Simulation summary

| formula | space group | method | result |
|---|---|---|---|
| LaScSi | P4/nmm | r2SCAN meta-GGA | field gradient Vzz (La) 2.54 ×10²¹ V/m²; field gradient's asymmetry (La) 0.00; quadrupole coupling size (La) 12.6 MHz; highest NQR line (La) 2.71 MHz; field gradient Vzz (Sc) -0.67 ×10²¹ V/m²; field gradient's asymmetry (Sc) 0.00 |
| Ba₂Rh₄Sb₃As | P4̄m2 | r2SCAN meta-GGA | field gradient Vzz (Ba) -0.89 ×10²¹ V/m²; field gradient's asymmetry (Ba) 0.91; quadrupole coupling size (Ba) 5.10 MHz; highest NQR line (Ba) 2.88 MHz; field gradient Vzz (As) -12.6 ×10²¹ V/m²; field gradient's asymmetry (As) 0.00 |
| TlYS₂ | R3̄m | r²SCAN+rVV10 | field gradient Vzz (Tl) -7.58 ×10²¹ V/m²; field gradient's asymmetry (Tl) 0.00; field gradient Vzz (Y) 1.69 ×10²¹ V/m²; field gradient's asymmetry (Y) 0.00; field gradient Vzz (S) 1.08 ×10²¹ V/m²; field gradient's asymmetry (S) 0.00 |
| C₂₆H₄₈N₂O₄ | P1̄ | r²SCAN+rVV10 | field gradient Vzz (N) -9.15 ×10²¹ V/m²; field gradient's asymmetry (N) 0.46; quadrupole coupling size (N) 4.52 MHz; highest NQR line (N) 3.91 MHz |
| C₁₂H₈AgF₆N₆P | P1̄ | r²SCAN+rVV10 | field gradient Vzz (Ag) 18.0 ×10²¹ V/m²; field gradient's asymmetry (Ag) 0.95; field gradient Vzz (P) -0.31 ×10²¹ V/m²; field gradient's asymmetry (P) 0.09 |
| MnCu₇Al₄ | P1̄ | r2SCAN meta-GGA | field gradient Vzz (Mn) -1.24 ×10²¹ V/m²; field gradient's asymmetry (Mn) 0.35; quadrupole coupling size (Mn) 9.92 MHz; highest NQR line (Mn) 2.91 MHz |
| SrGeSe₃ | C2/m | r²SCAN+rVV10 | field gradient Vzz (Sr) 3.89 ×10²¹ V/m²; field gradient's asymmetry (Sr) 0.00; quadrupole coupling size (Sr) 28.7 MHz; highest NQR line (Sr) 4.78 MHz; field gradient Vzz (Ge) -6.31 ×10²¹ V/m²; field gradient's asymmetry (Ge) 0.93 |
| Mg₉InAl₂ | P4/mmm | r2SCAN meta-GGA | field gradient Vzz (Al) -0.08 ×10²¹ V/m²; field gradient's asymmetry (Al) 0.00; quadrupole coupling size (Al) 0.285 MHz; highest NQR line (Al) 0.086 MHz |
| Na3Cu(AsO4)(CO3) | P21/m | r²SCAN+U | field gradient Vzz (As) -3.67 ×10²¹ V/m²; field gradient's asymmetry (As) 0.10; quadrupole coupling size (As) 27.6 MHz; highest NQR line (As) 13.8 MHz |
| CaHfRu6B4 | Pmmm | r2SCAN meta-GGA | field gradient Vzz (Ca) 4.52 ×10²¹ V/m²; field gradient's asymmetry (Ca) 0.30; quadrupole coupling size (Ca) 4.46 MHz; highest NQR line (Ca) 0.947 MHz; field gradient Vzz (Hf) -12.4 ×10²¹ V/m²; field gradient's asymmetry (Hf) 0.52 |
| RbNa₃Cu₂As₂ | Pm | r2SCAN meta-GGA | field gradient Vzz (Rb) -3.88 ×10²¹ V/m²; field gradient's asymmetry (Rb) 0.06; quadrupole coupling size (Rb) 12.5 MHz; highest NQR line (Rb) 6.27 MHz; field gradient Vzz (Cu) -8.61 ×10²¹ V/m²; field gradient's asymmetry (Cu) 0.21 |
| BaLa2VN4 | Cmcm | r2SCAN meta-GGA | field gradient Vzz (Ba) 14.2 ×10²¹ V/m²; field gradient's asymmetry (Ba) 0.70; quadrupole coupling size (Ba) 80.9 MHz; highest NQR line (Ba) 43.6 MHz; field gradient Vzz (La) -3.51 ×10²¹ V/m²; field gradient's asymmetry (La) 0.82 |
| Ti2GaGe | P21/m | r2SCAN meta-GGA | field gradient Vzz (Ga) -3.73 ×10²¹ V/m²; field gradient's asymmetry (Ga) 0.30; quadrupole coupling size (Ga) 15.4 MHz; highest NQR line (Ga) 7.82 MHz; field gradient Vzz (Ge) -3.33 ×10²¹ V/m²; field gradient's asymmetry (Ge) 0.71 |
| Ti₃Nb₂Mo | P2₁/m | r2SCAN meta-GGA | field gradient Vzz (Mo) -2.61 ×10²¹ V/m²; field gradient's asymmetry (Mo) 0.90; quadrupole coupling size (Mo) 1.39 MHz; highest NQR line (Mo) 0.374 MHz |
| SrNi₃B | Imma | r2SCAN meta-GGA | field gradient Vzz (Sr) 1.53 ×10²¹ V/m²; field gradient's asymmetry (Sr) 0.99; quadrupole coupling size (Sr) 11.3 MHz; highest NQR line (Sr) 1.72 MHz; field gradient Vzz (B) -0.98 ×10²¹ V/m²; field gradient's asymmetry (B) 0.47 |
| HoPd₂Ge₂ | I4/mmm | r2SCAN meta-GGA | field gradient Vzz (Pd) 1.89 ×10²¹ V/m²; field gradient's asymmetry (Pd) 0.00; quadrupole coupling size (Pd) 30.2 MHz; highest NQR line (Pd) 9.07 MHz; field gradient Vzz (Ge) 4.01 ×10²¹ V/m²; field gradient's asymmetry (Ge) 0.00 |
| Sr₃AgPtO₆ | R3̄c | r2SCAN meta-GGA | field gradient Vzz (Ag) -4.74 ×10²¹ V/m²; field gradient's asymmetry (Ag) 0.03; field gradient Vzz (Sr) -4.37 ×10²¹ V/m²; field gradient's asymmetry (Sr) 0.15; quadrupole coupling size (Sr) 32.2 MHz; highest NQR line (Sr) 5.36 MHz |
| Sr₂Pd₆SiP | R3̄m | r2SCAN meta-GGA | field gradient Vzz (Sr) -1.91 ×10²¹ V/m²; field gradient's asymmetry (Sr) 0.00; quadrupole coupling size (Sr) 14.1 MHz; highest NQR line (Sr) 2.34 MHz; field gradient Vzz (Si) -6.12 ×10²¹ V/m²; field gradient's asymmetry (Si) 0.00 |
| Zr2Ta4C3P3 | C2/c | r2SCAN meta-GGA | field gradient Vzz (Zr) -3.15 ×10²¹ V/m²; field gradient's asymmetry (Zr) 0.40; quadrupole coupling size (Zr) 13.4 MHz; highest NQR line (Zr) 3.91 MHz |
| Tc₂O₃Br₄ | C2/m | r²SCAN+rVV10 | field gradient Vzz (Tc) -14.1 ×10²¹ V/m²; field gradient's asymmetry (Tc) 0.48; quadrupole coupling size (Tc) 43.8 MHz; highest NQR line (Tc) 7.17 MHz |
| Pd₂Ag₅Ga | Pbam | r2SCAN meta-GGA | field gradient Vzz (Pd) 4.16 ×10²¹ V/m²; field gradient's asymmetry (Pd) 0.58; quadrupole coupling size (Pd) 66.4 MHz; highest NQR line (Pd) 18.8 MHz; field gradient Vzz (Ga) 7.91 ×10²¹ V/m²; field gradient's asymmetry (Ga) 0.52 |
| Ca₂Ir₃AuGa₄ | P4̄m2 | r2SCAN meta-GGA | field gradient Vzz (Ca) 1.84 ×10²¹ V/m²; field gradient's asymmetry (Ca) 0.27; quadrupole coupling size (Ca) 1.82 MHz; highest NQR line (Ca) 0.386 MHz |
| Ag₂CdSnSe₃S | Cm | r²SCAN+rVV10 | field gradient Vzz (S) 10.7 ×10²¹ V/m²; field gradient's asymmetry (S) 0.42; quadrupole coupling size (S) 18.0 MHz; highest NQR line (S) 9.25 MHz |
| Pd2Zn3 | R-3m | r2SCAN meta-GGA | field gradient Vzz (Pd) -6.00 ×10²¹ V/m²; field gradient's asymmetry (Pd) 0.00; quadrupole coupling size (Pd) 95.7 MHz; highest NQR line (Pd) 28.7 MHz |